Within HSE06 on r²SCAN geometries, a Zn atom (bonded to 4 O; 2.64 Å from the defect) at interstitial H (charge +1; as a hydroxyl; nearest metals Zn at 2.4 Å, Zn at 2.4 Å, Zn at 2.5 Å, Zn at 2.6 Å and In at 2.8 Å) in amorphous In-Zn oxide (In:Zn = 1:2) (remark: such values missed their lab check; a learned potential made the glass) is found to have a ⁶⁷Zn quadrupolar coupling constant C_Q of -6.5 MHz.
Within RPBE, Hf at the Mo(110)/TiN(111) coincidence interface with Ti-terminated TiN (one impurity atom per 0.98 nm², near-coincidence match of 14:13 surface cells, in-plane rotation 0.8°, misfit accommodated by straining TiN 0.2% and -2.7%) (remark: the same calculation in r2SCAN missed its lab check; an idealized interface, with no sites tried inside the TiN) is found to have a Rice-Wang change in work of separation per solute atom, solute on the TiN fracture surface (negative if embrittling) of 1.31 eV.
Ge on Te's site in rhombohedral Bi2Te3 [R-3m] (on the 6c site with 3 Bi + 2 Te neighbours at a mean 3.36 Å, in the growth that favours it most, with chemical potentials relative to the elements of 0 eV for Ge and -0.45 eV for Te) was studied in r²SCAN+rVV10 with HSE06 band edges (remark: not checked against measurements), where its formation energy in the +4 charge state with the Fermi level at the valence band maximum equals 0.62 eV, its formation energy in the +3 charge state with the Fermi level at the valence band maximum equals 0.99 eV, its formation energy in the +2 charge state with the Fermi level at the valence band maximum equals 1.21 eV, its formation energy in the +1 charge state with the Fermi level at the valence band maximum equals 1.93 eV, its formation energy in the 0 charge state with the Fermi level at the valence band maximum equals 1.79 eV and its formation energy in the -1 charge state with the Fermi level at the valence band maximum equals 2.09 eV.
Sn_Ga-doped α-Ga2O3 (R-3c) at 6.25% Ga-site occupancy (2.6×10^21 cm^-3) (neutral dopants arranged periodically, fixed undoped r2SCAN cell, without spin-orbit interaction) was studied in HSE06 on r²SCAN geometries (remark: not checked against measurements), where its band velocity at EF normalised to the undoped value after correction for band folding by the dopant array equals 1.02, its unfolded-band spectral weight at kF equals 79 %, its relative Sn weight in the band's Fermi-surface states equals 18 % and its replaced-atom character of the undoped band at the Fermi surface equals 3.2 %.
Within RPBE on r²SCAN geometries, one impact of a neutral 15 eV Ar atom on chlorinated monoclinic-phase HfO2(-111), 2.3 nm⁻² terminal Cl plus 6.9 nm⁻² bridging Cl (incident along the normal, aimed at a point 0.1 Å from the middle of the widest gap between the top atoms, trajectory axis 0.14 Å from O sitting 0.6 Å below the top and 1.89 Å from Hf sitting 0.1 Å below the top, slab temperature 0 K, at maximum force on the projectile) (remark: not checked against measurements; one trajectory, not a mean) is found to have a relative potential energy (reference: substrate at rest, projectile far from the surface) of 9.62 eV.
Within RPBE, V at the Σ9 (114)[1-10] symmetric tilt grain boundary in bcc Mo (one solute atom per 0.84 nm²) (remark: only its sign in r2SCAN was checked against measurements) is found to have a ΔW_sep per solute atom (Rice-Wang), solute at the most stable site of either fracture surface, negative for embrittlement of 0.07 eV.
Within RPBE//r²SCAN+rVV10, the removal of one surface atom as SrBr2(g) on tetragonal SrTiO3(001) in a reconstructed, hydroxylated SrO-terminated form with OH shared between two Sr and lattice OH, after Br substitution of 6.6 OH nm⁻² (A = 1.21 nm² per surface cell) (remark: not checked against measurements; a rebuilt layer, which a real surface needn't reach; an upper bound) is found to have a removal energy at the easiest site found, with any ligands taken from the surface of 1.69 eV.
Within ωB97X-D3(BJ), the gas-phase protolysis Pt(MeCp)(CH3)2(OH) + H2O → Pt(MeCp)(CH3)(OH)2 + CH4 is found to have a 298 K reaction entropy at 1 bar of -19.8 J/(mol K) and a change in zero-point energy on reaction of 2.6 kJ/mol.
Within r2SCAN, CdTe [F-43m] (under [100] uniaxial compressive stress) (remark: on a k-mesh that may miss the band edges) is found to have a calculated energy gap Eg when compressively strained by 0% of 1.16 eV, a calculated energy gap Eg when compressively strained by 0.8% of 1.14 eV, a calculated energy gap Eg when compressively strained by 2% of 1.11 eV, a calculated energy gap Eg when compressively strained by 4% of 1.06 eV, a calculated energy gap Eg when compressively strained by 6% of 1.02 eV and a calculated energy gap Eg when compressively strained by 8% of 0.98 eV.
Within HSE06, the Al(Si)–As(Si) center in α-quartz SiO2 (overall spin moment 1 μB when the defect charge is -1, 0 μB when it is -2) (remark: one charge is never the lowest (negative U); the pair isn't bound at some charges; such barriers missed their lab check, and real ones can be far lower) is found to have an Eb,n (classical, CC diagram, q = -1 before capture) of 0.04 eV, a ΔEb for e⁻ capture (Marcus), initial charge state -1 of 0.07 eV and a Marcus-theory energy barrier to hole capture, initial charge -2 of 1.94 eV.
The reaction Si-H + H2S → Si-SH + H2 of one molecule with one Si-H bond in a-Si:H (10% H, H12Si108 cell) (selected Si–H bond, r = 1.5 Å, low TS energy, Si (attacked) bound to 1 H and 3 Si, H (leaving) bound to 1 Si) was studied in r²SCAN+rVV10 (remark: barely checked against measurements; a learned potential made the glass; some cells of the glass have a lower form; probably about 0.2 eV too low, to judge by coupled cluster on molecules; the highest of 3 saddles; a higher saddle may lie on the way; the gap nearly closes, so one determinant may be unreliable), where its ETS (vs. free gas + empty glass) equals 0.81 eV.
Within HSE06-D3(BJ)//r²SCAN+rVV10, a neutral Te atom on Si's site in clean Si(001)-2×1, calculated in a cell of four dimers (lateral cell area of 1.18 nm²) (remark: r2SCAN+rVV10 missed its lab check; its electronic state is in doubt) is found to have an energy change on moving the atom from the ninth to the second layer of -1.57 eV, an E(layer 3, between dimer rows) − E(layer 9) of -0.69 eV, a fourth-layer segregation energy between the dimer rows, referenced to the ninth layer, negative if favourable of -0.56 eV and a sixth-layer segregation energy, referenced to the ninth layer, negative if favourable of -0.29 eV.
The rearranged defect originating from C_Al in Al3Ir [P63/mmc] (initially on the 4f Al site) was studied in LAK + defect scattering theory (remark: not checked against measurements; the lattice has imaginary phonons in one or more functionals; may not be converged with the cell's size; a host atom left its site as it relaxed; may depend on the cell's size; another form has nearly the same energy), where its average residual resistivity per at.% over crystal directions, dilute limit equals 122 μΩ cm per at.%.
Within ωB97M-V//ωB97X-D3(BJ), the gas-phase dissociative ionization e⁻ + W(CO)4(NCMe) → W(CO)3(NCMe)⁺ + CO + 2 e⁻ (NCMe: acetonitrile) (remark: not checked against measurements; far from the other functionals) is found to have a minimum energy thermochemically required for the reaction at 0 K of 8.50 eV.
Within PBE0-D3(BJ)//ωB97X-D3(BJ), the gas-phase dissociative electron attachment e⁻ + Mg(SiMe3)Cl → Mg(SiMe3) + Cl⁻ (remark: not checked against measurements) is found to have a minimum energy thermochemically required for the reaction at 0 K of 1.23 eV.
An O atom (bonded to 2 In and 1 Ga; 2.81 Å from the defect) at interstitial H (charge -1; as H on metal; nearest metals In at 1.9 Å, In at 2.0 Å, Ga at 2.7 Å, In at 3.2 Å and In at 3.2 Å) in amorphous In-Ga oxide (In:Ga = 3:1) was studied in r2SCAN (remark: such values missed their lab check; a learned potential made the glass; usually not the lowest form at this charge; includes a lasting rearrangement of the glass), where its C_Q(¹⁷O) equals 5.91 MHz and its quadrupole asymmetry parameter η equals 0.51.
Within HSE06 (relaxed in HSE06), H interstitial in low-density amorphous InGaZnO4 (5.53 g/cm³) (Fermi energy at EC, chemical potential set by ½H2) (remark: a learned potential made the glass; the activation energy is too high, to judge by measurements) is found to have a standard deviation among samples of the sum E_f(most stable site) + long-range Em, charge +1 of 0.08 eV.
Random substitution of aluminum by silver in NiAl [Pm-3m] (2.8 defects per 100 lattice sites, i.e. 6% of the Al sublattice) was studied in PBEsol, where its RMS atomic displacement from lattice sites equals 0.07 angstrom and its maximum principal strain relative to the perfect crystal at equal volume, in any cell, ±2 percentage points equals 0.3 %.
Within HSE06 on r²SCAN geometries, a Ga atom (bonded to 4 O; 3.23 Å from the defect) at an O vacancy (charge +2; the missing O was bonded to 2 Ga and 2 Zn; nearest metals Ga at 2.2 Å, Zn at 2.4 Å, Ga at 2.4 Å, Zn at 2.7 Å and Zn at 2.8 Å) in amorphous Ga-Zn oxide (Ga:Zn = 2:1) (remark: such values missed their lab check; a learned potential made the glass) is found to have a NQCC C_Q for Ga-71 of 17.5 MHz.
An H atom (of a hydroxyl; nearest O at 0.984 and 1.80 Å; its O has Ga at 1.88 Å (which has 4 O), Ga at 1.91 Å (5 O)) at interstitial H (charge +1; as a hydroxyl; nearest metals Ga at 2.6 Å, Ga at 2.6 Å, Ga at 2.7 Å, Ga at 3.1 Å and In at 3.3 Å) in a-InGaO (In:Ga = 1:2) was studied in LAK on r²SCAN geometries (remark: such values missed their lab check, which had only other elements; a learned potential made the glass; includes a lasting rearrangement of the glass), where its C_Q(²H) equals 0.231 MHz and its quadrupole asymmetry parameter η equals 0.09.
an As DB (AsGaIn back-bonded) near Al2O3/In0.5Ga0.5As(001) with As termination (1.4 Å into the In0.5Ga0.5As from interface 2, the lower As-terminated (001) face of In0.5Ga0.5As against Al2O3, total charge 0, reaction: As-H + HCl → As-Cl + H2) was studied in r2SCAN (remark: one path at one site in one model; not checked against measurements), where its reaction energy ΔEr with non-interacting reactants and non-interacting products equals 0.15 eV.
Al/Ta-codoped HfO2 in the antipolar Pbca phase, 6.25 cation% Al and 6.25 cation% Ta (lattice-matched to the polar phase's (001) plane under -2% biaxial strain, own minimum-energy orientation, cation disorder from a single Hf28Al2Ta2O64 SQS) was studied in HSE06 on r²SCAN+rVV10 geometries (remark: not checked against measurements), where its energy above the polar Pca2_1 film equals -20.3 meV per formula unit.
The etch step SF6(g) → 3 F (each on 1 Al) + SF3 (on 1 N) (SF6 breaking its S-F bond) on uncovered AlN (10-10) crystal face (0.93 nm² slab model) was studied in r²SCAN+rVV10 (remark: not checked against measurements), where its E_ads of the reactant (negative if bound) equals -0.42 eV and its E(product) − E(separated reactants) equals -5.92 eV.
The Si(Al)–V(O) center in θ-Al2O3 (charge 0, spin 1/2, on the Al site with 4 O at a mean 1.77 Å and the O site with 3 Al at a mean 1.79 Å, about C1 symmetry, nucleus: Si with 3 O at 1.70 to 1.75 Å and 1 Al at 2.45 Å, part of the defect, 3.27 Å from the atom with the most spin) was studied in PBEsol on HSE06 geometries, where its Voronoi spin population of the atom equals 0.164 electrons.
AlH3(N(CH3)3) on Al/Co-terminated CoAl(110) with 3.3 PF3 nm⁻² preadsorbed (lateral cell area: 0.91 nm²) was studied in rev-vdW-DF2, where its net Bader charge of the adsorbate equals 0.46 e, its Δφ on adsorption equals -1.91 eV and its harmonic ν_max of the adsorbate equals 3107 1/cm.
The recoil ejection of GaF from the surface of GaN(10-10):F,H (F on each top Ga, H on each top N) (whole GaF group kicked along the outward surface normal, 3 Ga–N bonds to the surface, group's Ga atom 1.60 Å below the topmost atom, 0.99 nm² cell, 0 K) was studied in r2SCAN (remark: on a coarse k-mesh that may miss the band edges), where its calculated slab Eg before the momentum kick equals 2.91 eV.
Within r2SCAN, the Be(Al) defect in Ni2Al3 [P-3m1] (most favorable crystallographically distinct site, rich conditions limited only by the pure elements or spontaneous vacancies, no other intermetallics or compounds included) (remark: not checked against measurements) is found to have a Be impurity formation energy in the Ni-rich limit, referenced to bulk Be of -0.07 eV and a Be impurity formation energy in the Al-rich limit, referenced to bulk Be of 0.99 eV.
Within optB88-vdW on rev-vdW-DF2 geometries, an ordered monolayer of the alkyne C14H26 (R-C≡CH → RCC* + ½ H2, R = dodecyl) on Au(111) (clean surface) (1-molecule cell, 4.58 molecules/nm²) (remark: not checked against measurements; noisy by about 0.05 eV; without the herringbone reconstruction) is found to have a surface work function prior to functionalisation of 5.46 eV.
Within r2SCAN, a Zn atom (bonded to 4 O; 3.54 Å from the defect) at an O vacancy holding two H (charge +2; as one H on metal and a hydroxyl; the missing O was bonded to 4 Zn; nearest metals Zn at 1.9 Å, Zn at 2.0 Å, Zn at 2.4 Å, Zn at 2.7 Å and Zn at 3.5 Å) in a-GaZnO (Ga:Zn = 1:5) (remark: not checked against measurements; a learned potential made the glass; without the cell's charged background, about 0.2 eV higher per unit of positive charge; with the core hole its sign may differ) is found to have a ΔEB(Zn 1s, initial state) with respect to the pristine-film Zn average of -0.09 eV and a Zn 1s binding energy shift in the initial-state approximation, relative to the same atom without the defect of 0.12 eV.
gaseous InMe(NH2)2 (name: diamido(methyl)indium) was studied in G0W0@ωB97X-D3(BJ)//ωB97X-D3(BJ) (remark: not checked against measurements), where its BE of occupied level 8 (levels counted from the highest, degeneracies grouped) equals 21.8 eV, its BE of occupied level 9 (levels counted from the highest, degeneracies grouped) equals 23.5 eV, its BE of occupied level 10 (levels counted from the highest, degeneracies grouped) equals 24.0 eV, its BE of occupied level 11 (levels counted from the highest, degeneracies grouped) equals 24.1 eV and its BE of occupied level 12 (levels counted from the highest, degeneracies grouped) equals 25.8 eV.
Within CCSD(T)//ωB97X-D3(BJ), gas-phase dissociative attachment (e + TiF4(NH3) → F + TiF3(NH3)⁻, anion made up of weakly associated fragments) (remark: not checked against measurements; a ground state's spin is unsure) is found to have a minimum energy thermochemically required for the reaction at 0 K of 5.38 eV.
CCCC(C)O adsorbed on Al/Cu-terminated θ-CuAl2(101) was studied in rev-vdW-DF2, where its d_min(C–Al), adsorbate C to surface Al equals 1.97 angstrom, its d_min(C–Cu), adsorbate C to surface Cu equals 2.06 angstrom, its d_min(O–Al), adsorbate O to surface Al equals 1.79 angstrom, its maximum C-C bond length within the adsorbate equals 1.44 angstrom and its r(C–O) within the adsorbate equals 1.34 angstrom.